DFT results

Compound  Symmetry  Case  Theory  Remark  Result
Ir in place of one Ti atom 4.2 Å below the Al-terminated γ-TiAl(110) surface  -  indices of the four-atom cell  BEEF-vdW on rescaled rev-vdW-DF2 geometries  the same calculation in rev-vdW-DF2 missed its lab check on pure metals  reaction energy ΔE for host + Ir(s) → Ir-substituted host + Ti(s) -0.48 eV
Si(100)-(2×1), with one H on each dimer atom  -  C atom (in C5H12CuNO; bonded to 3 H and C) of the adsorbed product of the step Si-H* + Cu(dmap)2 → Si-Cu(dmap)* + Hdmap (dmap = 1-dimethylamino-2-propoxo), coverage 0.85 per nm²  HSE06 ΔSCF on r2SCAN+rVV10 geometries  its lab check passed, but had no case like this; the product may have lower forms  C 1s core ionization energy (relative to the vacuum level of the surface with no adsorbate, calibrated using one experimental peak) 289.14 eV
a-InZnO (In:Zn = 1:2)  -  In atom (bonded to 5 O; 2.91 Å from the defect) at interstitial H (charge -1; as H on metal; nearest metals Zn at 1.7 Å, Zn at 1.8 Å, In at 2.9 Å, Zn at 3.0 Å and Zn at 3.2 Å)  DFT-r2SCAN  such values missed their lab check, which had only other elements; a learned potential made the glass; usually not the lowest form at this charge  C_Q(¹¹⁵In) -181 MHz; electric-field-gradient (EFG) asymmetry η 0.42
an extra Ni atom in amorphous SiO2 with one OH group to six Si  -  charge 0, mean over cells  DFT-r2SCAN  the glass is a bond-switching model  Q_Bader(Ni) at the saddle point of the migration path 1.02 e; total spin moment at the transition state (TS) of the hop 2 μB; shortest interatomic distance to Ni at the migration transition state 1.50 angstrom; glass strain energy at the top of the migration barrier 6.71 eV
Ni3Si  Pm-3m  point defect Br_i, most stable site, Br takes a site of Si and pushes that atom out, Br next to 10 Ni, one Si atom moved from its own site to a site of Ni, host Ni displaced off the lattice sites, Br taken from HBr with release of H2  RPBE on rescaled r2SCAN geometries  not checked against measurements; the small cell strains the interstitial, raising its energy  solution energy without ZPE correction 7.68 eV; dissolution energy with r2SCAN zero-point correction 7.69 eV
bare GaN(10-10)  -  C atom (bonded to 3 H and C; C-C 1.52 Å) of intact adsorbed SiH3(NiPr2), coverage 1.01 per nm²  r2SCAN ΔSCF on r2SCAN+rVV10 geometries  not checked against measurements; at best metastable, as a reacted form is lower  C 1s XPS chemical shift referenced to the C atom bonded to C and 3 H in the free SiH3(NiPr2) molecule -0.27 eV; C 1s chemical shift in the initial-state approximation, referenced to carbon bonded to 3 H and one C in the free SiH3(NiPr2) molecule 1.01 eV; final-state contribution to the C 1s core-level shift relative to C bonded to 3 H and C in gas-phase SiH3(NiPr2) -1.28 eV
hydroxyl-covered (0001) face of alpha-Al2O3 bearing 15.3 bridged OH groups per square nanometre  -  O atom (in C10H14IrO4; bonded to C and Ir; O-C 1.28 Å, O-Ir 1.99 Å; one of 2 alike) of the adsorbed product of the step O-H* + Ir(acac)3 → O-Ir(acac)2* + Hacac, adsorbate coverage of 0.73 per nm²  r2SCAN ΔSCF on r2SCAN+rVV10 geometries  its lab check passed, but had no case like this; the product may have lower forms  O 1s core-level shift with respect to the substrate line 1.96 eV
amorphous phase of HfAl2O5  -  reaction Hf-O + H2 → Hf-H + H-O of one molecule with one Hf-O bond, one typical site: 2.11 Å bond, attacked Hf with 7 O neighbors, leaving O with 2 Al and 1 Hf neighbors, angles to the bond 100° and 101°  r2SCAN on r2SCAN+rVV10 geometries  barely checked against measurements; a learned potential made the glass; other bonds change too; probably about 0.2 eV too low, to judge by coupled cluster on molecules; the search is unsure in glasses with a metal; the attacked bond doesn't fully break  relative TS energy ΔETS (w.r.t. the gas-phase reactant and guest-free glass) 2.66 eV; transition-state energy above the molecule's lowest state beside the bond 1.61 eV
BP (F-43m) with 6.25% of the B atoms replaced by Ge (2.7×10²¹ cm⁻³)  -  periodic charge-neutral doping, pristine r2SCAN lattice constants, SOC not included  TASK on r2SCAN geometries  not checked against measurements  rms electron–impurity matrix element times supercell volume at momentum transfer 1.39 Å⁻¹, 0.10 eV from the band edge 89 eV Å³
amorphous Ga-Zn oxide (Ga:Zn = 1:5)  -  O atom (neighbours Zn at 1.96 Å (which has 4 O), Zn at 1.96 Å (4 O), Zn at 2.01 Å (4 O), Zn at 2.02 Å (4 O)), defect-free, quenched sample 7  DFT-r2SCAN  not checked against measurements; a learned potential made the glass  initial-state ΔBE(O 1s) vs. the O mean in the defect-free film -0.46 eV
bare Ag(111)  -  etch step CHF3(g) → CHF2 (on 1 Ag) + F (on 3 Ag) (CHF3 breaking its C-F bond), 1.15 nm² cell  transition-state theory on rev-vdW-DF2//r2SCAN+rVV10  not checked against measurements  log10 of the pseudo-first-order rate constant in s⁻¹ per free site, from the gas at 1 Torr and 25 °C -26.2; log10 of the pseudo-first-order rate constant in s⁻¹ per free site, from the gas at 1 Torr and 250 °C -13.2; log10 of the pseudo-first-order rate constant in s⁻¹ per free site, from the gas at 1 Torr and 600 °C -6.1; base-10 logarithm of the forward rate constant in s⁻¹ at 25 °C, with the adsorbed state as the initial state -17.8
CF2 adsorbed on AlN(10-10), with one NH2 on each top Al and one H on each top N  -  coverage 1.08 per nm², intact  r2SCAN+rVV10  at best metastable, as a reacted form is lower in r2SCAN+rVV10  shortest bond from adsorbate C to surface N 1.52 angstrom; shortest N-H···F hydrogen bond length, from surface H to acceptor F 2.15 angstrom; largest C-F bond length change upon adsorption 0.129 angstrom